At the r2SCAN-D4//ωB97X-D3(BJ) level, the reactant complex of the gas-phase ligand exchange Ni(Me-amd)2 + AlH3 → NiH(Me-amd) + AlH2(Me-amd) (singlet; Me-amd: N,N'-dimethylacetamidinate) (remark: not checked against measurements; spin-contaminated) shows an enthalpy at 298 K relative to the separated reactants of -144.0 kJ/mol.
At the ωB97M-V//ωB97X-D3(BJ) level, the product complex of the gas-phase abstraction TaH3Cp2 + Br → TaH2Cp2 + HBr (doublet) (remark: not checked against measurements; strong spin-orbit coupling is left out) shows an enthalpy at 298 K relative to the separated reactants of -130.2 kJ/mol.
At the ωB97M-V//ωB97X-D3(BJ) level, the encounter complex in the gas-phase protolytic reaction of Ga(C<sub>2</sub>H<sub>5</sub>)<sub>3</sub> with CH<sub>3</sub>CH<sub>2</sub>OH yielding Ga(CH<sub>3</sub>CH<sub>2</sub>O)(C<sub>2</sub>H<sub>5</sub>)<sub>2</sub> and C<sub>2</sub>H<sub>6</sub> (singlet) (remark: not checked against measurements) shows an enthalpy at 298 K relative to the separated reactants of -55.9 kJ/mol.
According to r2SCAN-D4//ωB97X-D3(BJ), the product complex of the gas-phase protolysis NiCp(NO) + HI → NiI(NO) + CpH (singlet) (remark: not checked against measurements; spin-contaminated) has an enthalpy at 298 K relative to the separated reactants of -23.7 kJ/mol.
According to PBE0-D3(BJ)//ωB97X-D3(BJ), the reactant complex of the gas-phase ligand exchange GaH(CH3)2 + BH3 → GaH2(CH3) + BH2CH3 (singlet) (remark: not checked against measurements) has an enthalpy at 298 K relative to the separated reactants of -163.1 kJ/mol.
According to r2SCAN-D4//ωB97X-D3(BJ), the product complex of the gas-phase oxygen transfer NbHCp2 + N2O → NbH(O)Cp2 + N2 (triplet) (remark: not checked against measurements) has an enthalpy at 298 K relative to the separated reactants of -152.1 kJ/mol.
According to ωB97M-V//ωB97X-D3(BJ), an intermediate in the gas-phase ligand-exchange reaction RhCl(PF3)2 + Al(C2H5)3 → Rh(C2H5)(PF3)2 + Al(C2H5)2Cl (singlet, with both the old and the new bonds) (remark: not checked against measurements) has an enthalpy at 298 K relative to the separated reactants of -174.9 kJ/mol.
According to ωB97M-V//ωB97X-D3(BJ), the reactant complex of the gas-phase abstraction Rh(Me-amd)(CO)2 + Br → Rh(CH3NC(CH3)NCH2)(CO)2 + HBr (doublet; Me-amd: N,N'-dimethylacetamidinate) (remark: not checked against measurements) has an enthalpy at 298 K relative to the separated reactants of -140.9 kJ/mol.
At the PW6B95-D3(BJ)//ωB97X-D3(BJ) level, a gas-phase ligand-exchange intermediate (reactants CoCl<sub>2</sub> + Al(C<sub>2</sub>H<sub>5</sub>)<sub>3</sub>, products Co(C<sub>2</sub>H<sub>5</sub>)Cl + Al(C<sub>2</sub>H<sub>5</sub>)<sub>2</sub>Cl) (quartet, with both the old and the new bonds) (remark: not checked against measurements) shows an enthalpy at 298 K relative to the separated reactants of -147.1 kJ/mol.
At the r2SCAN-D4//ωB97X-D3(BJ) level, the product complex of the gas-phase reaction Mo(MeCp)(CO)2(NO) + SiH(OSiH3)3 → MoH(CO)2(NO) + Si(OSiH3)3(cyclo[C(CH3)CHCHCHCH]) (singlet; second reactant: a molecular model of a hydride; surface modeled: silica) (remark: not checked against measurements) shows an enthalpy at 298 K relative to the separated reactants of 134.6 kJ/mol.
According to PBE0-D3(BJ)//ωB97X-D3(BJ), an intermediate of the gas-phase ligand exchange RhCl(PF3)2 + SiH(CH3)3 → RhH(PF3)2 + SiCl(CH3)3 (singlet, whose only reacting bonds are the old Rh-Cl and the new Rh-H) (remark: not checked against measurements) has an enthalpy at 298 K relative to the separated reactants of -100.4 kJ/mol.
According to PBE0-D3(BJ)//ωB97X-D3(BJ), an intermediate of the gas-phase ligand exchange VOCl3 + AlH(CH3)2 → VH(O)Cl2 + Al(CH3)2Cl (singlet, with both the old and the new bonds, off the path) (remark: not checked against measurements) has an enthalpy at 298 K relative to the separated reactants of -107.2 kJ/mol.
At the PW6B95-D3(BJ)//ωB97X-D3(BJ) level, the encounter complex in the gas-phase protolytic reaction of Rh(CH<sub>3</sub>O)Cl<sub>2</sub> with CH<sub>3</sub>OH yielding Rh(CH<sub>3</sub>O)<sub>2</sub>Cl and HCl (singlet) (remark: not checked against measurements) shows an enthalpy at 298 K relative to the separated reactants of -78.8 kJ/mol.
According to ωB97M-V//ωB97X-D3(BJ), an intermediate of the gas-phase protolysis RhClF5 + HCl → RhCl2F4 + HF (quartet, whose only reacting bonds are the old Rh-F and the new H-F, off the path) (remark: not checked against measurements) has an enthalpy at 298 K relative to the separated reactants of -113.3 kJ/mol.
At the PBE0-D3(BJ)//ωB97X-D3(BJ) level, the reactant complex of the gas-phase abstraction Co(EtCp)2 + OH → Co(cyclo[C(CHCH3)CHCHCHCH])(EtCp) + H2O (triplet) (remark: not checked against measurements) shows an enthalpy at 298 K relative to the separated reactants of -133.0 kJ/mol.
At the PBE0-D3(BJ)//ωB97X-D3(BJ) level, the product complex of the gas-phase ligand exchange Ir(Me-amd)(CO)2 + Al(CH3)3 → Ir(CH3)(CO)2 + Al(Me-amd)(CH3)2 (singlet; Me-amd: N,N'-dimethylacetamidinate) (remark: not checked against measurements) shows an enthalpy at 298 K relative to the separated reactants of -171.9 kJ/mol.
At the PW6B95-D3(BJ)//ωB97X-D3(BJ) level, the product complex of the gas-phase silylation In(CH3)3 + Si2Cl6 → In(SiCl3)(CH3)2 + SiCl3CH3 (singlet) (remark: not checked against measurements) shows an enthalpy at 298 K relative to the separated reactants of -111.6 kJ/mol.
According to PBE0-D3(BJ)//ωB97X-D3(BJ), the reactant-side complex (gas-phase oxidative addition, Ru(CH<sub>2</sub>CHCH<sub>2</sub>)<sub>2</sub> + CH<sub>3</sub>OH → RuH(CH<sub>2</sub>CHCH<sub>2</sub>)<sub>2</sub>(CH<sub>3</sub>O)) (singlet) (remark: not checked against measurements) has an enthalpy at 298 K relative to the separated reactants of -61.1 kJ/mol.
At the ωB97M-V//ωB97X-D3(BJ) (ωB97X-V for some structures) level, the product complex for the gas-phase protonolysis reaction WH<sub>3</sub>F<sub>3</sub> + H<sub>2</sub> → WH<sub>4</sub>F<sub>2</sub> + HF (singlet) (remark: not checked against measurements) shows an enthalpy at 298 K relative to the separated reactants of 98.9 kJ/mol.
At the PW6B95-D3(BJ)//ωB97X-D3(BJ) level, the pre-reaction complex of the gas-phase ligand exchange WBr5 + Al(C2H5)3 → W(C2H5)Br4 + Al(C2H5)2Br (doublet) (remark: not checked against measurements; strong spin-orbit coupling is left out) shows an enthalpy at 298 K relative to the separated reactants of -49.1 kJ/mol.
At the PW6B95-D3(BJ)//ωB97X-D3(BJ) level, the product complex for the gas-phase protonolysis reaction Pt(CH<sub>2</sub>CHCH<sub>2</sub>)<sub>2</sub> + CH<sub>3</sub>SH → Pt(CH<sub>2</sub>CHCH<sub>2</sub>)(CH<sub>3</sub>S) + CH<sub>3</sub>CHCH<sub>2</sub> (singlet) (remark: not checked against measurements) shows an enthalpy at 298 K relative to the separated reactants of -90.1 kJ/mol.
According to PW6B95-D3(BJ)//ωB97X-D3(BJ), the reactant complex of the gas-phase ligand exchange IrF6 + Al(N(CH3)2)3 → Ir(N(CH3)2)F5 + Al(N(CH3)2)2F (quartet) (remark: not checked against measurements; spin-contaminated; strong spin-orbit coupling is left out) has an enthalpy at 298 K relative to the separated reactants of -411.4 kJ/mol.
According to PW6B95-D3(BJ)//ωB97X-D3(BJ), the reactant-side complex (gas-phase ligand exchange, Al(C<sub>2</sub>H<sub>5</sub>)<sub>2</sub>(CH<sub>3</sub>) + Zn(C<sub>2</sub>H<sub>5</sub>)<sub>2</sub> → Al(C<sub>2</sub>H<sub>5</sub>)<sub>3</sub> + Zn(C<sub>2</sub>H<sub>5</sub>)(CH<sub>3</sub>)) (singlet) (remark: not checked against measurements) has an enthalpy at 298 K relative to the separated reactants of -50.2 kJ/mol.
According to ωB97M-V//ωB97X-D3(BJ), the prereaction complex for the ligand exchange YCl<sub>3</sub>(g) + SiH<sub>3</sub>N(CH<sub>3</sub>)<sub>2</sub>(g) → Y(N(CH<sub>3</sub>)<sub>2</sub>)Cl<sub>2</sub>(g) + SiH<sub>3</sub>Cl(g) (singlet) (remark: not checked against measurements) has an enthalpy at 298 K relative to the separated reactants of -142.0 kJ/mol.